First-principles data

Q: What does r²SCAN molecular dynamics give for one impact of a neutral 25 eV Kr atom on initially bare Si(100), with buckled dimers (p(2×2)), after adding 13.5 F per nm² (incident along the normal, aimed at a point 0.1 Å from the highest Si atom, on a line that passes 1.30 Å from F 0.8 Å above the top and 1.50 Å from F 0.6 Å above the top, slab at 0 K, depths below the host's highest atom, negative above it) (remark: one trajectory, not a mean)?
A: The distance of the incident particle from the nearest target atom 1.3 fs into the simulation is 3.36 angstrom, the distance of the incident particle from the nearest target atom 9.8 fs into the simulation is 2.77 angstrom, the distance of the incident particle from the nearest target atom 18.5 fs into the simulation is 2.26 angstrom, the distance of the incident particle from the nearest target atom 27.9 fs into the simulation is 1.98 angstrom, the distance of the incident particle from the nearest target atom 34.7 fs into the simulation is 1.75 angstrom and the distance of the incident particle from the nearest target atom 46 fs into the simulation is 2.04 angstrom.